Computed values

Compound & Case & Method & Result \\
\hline
[Ga(C2H4N4)(H2O)5]³⁺ complex in water & octahedral, singlet, ligand bound by 1 ring N, protonated at ring N; ligand, in any protonation state: 3-amino-1,2,4-triazole & ωB97M-V/SMD//B3LYP-D4 with no outer waters & Ga–ligand Wiberg bond order (ring N donor) 0.51; WBI_min(Ga–OH2) 0.38; largest Ga–water Wiberg bond order 0.40 \\
aqueous [Ga(C3H3NS)(H2O)5]³⁺ & octahedral, singlet, ligand bound by 1 ring N; ligand, in any protonation state: thiazole & ωB97M-V/SMD//B3LYP-D4 with no outer waters & Ga–ligand Wiberg bond order (ring N donor) 0.47; WBI_min(Ga–OH2) 0.39; largest Ga–water Wiberg bond order 0.40 \\
Ga(C3H4N2)(OH)(H2O)4²⁺ (aq) & octahedral, singlet, ligand bound by 1 ring N, protonated at ring N; ligand, in any protonation state: pyrazole & ωB97M-V/SMD//B3LYP-D4 with no outer waters & Ga–ligand Wiberg bond order (ring N donor) 0.46; Wiberg index W_Ga–OH 0.65; WBI_min(Ga–OH2) 0.35; largest Ga–water Wiberg bond order 0.36 \\
[Ga(C3H4N2)2(H2O)4]³⁺ complex in water & octahedral, singlet, ligand bound by 2 ring N, protonated at ring N ×2; ligand, in any protonation state: imidazole & ωB97M-V/SMD//B3LYP-D4 with no outer waters & Ga–ligand Wiberg bond order (ring N donor) 0.50; WBI_min(Ga–OH2) 0.36; largest Ga–water Wiberg bond order 0.38 \\
Ga(C2H3N3)(OH)(H2O)4²⁺ (aq) & octahedral, singlet, ligand bound by 1 ring N, protonated at ring N; ligand, in any protonation state: 1,2,4-triazole & ωB97M-V/SMD//B3LYP-D4 with no outer waters & Ga–ligand Wiberg bond order (ring N donor) 0.44; Wiberg index W_Ga–OH 0.68; WBI_min(Ga–OH2) 0.35; largest Ga–water Wiberg bond order 0.36 \\